Calculated properties

At the DD-RSH-CAM level, Cu on Hf's site in monoclinic HfO2 in P21/c shows a d_min(Cu–O), q = -3 of 2.06 Å and a displacement of Cu from the lattice site in charge state -3 of 0.26 Å.

At the DD-RSH-CAM level, a substitutional Cu impurity at the Zr site (CuZr) in monoclinic ZrO2 in P21/c, #14 shows a d_min(Cu–O), q = -2 of 1.91 Å, a displacement of Cu from the lattice site in charge state -2 of 0.65 Å, a d_min(Cu–O), q = -3 of 2.03 Å and a displacement of Cu from the lattice site in charge state -3 of 0.46 Å.

According to DD-RSH-CAM, Cu on Zr's site in HfZrO4 in P-1 (an ordered alloy) has a d_min(Cu–O), q = -3 of 2.05 Å and a displacement of Cu from the lattice site in charge state -3 of 0.33 Å.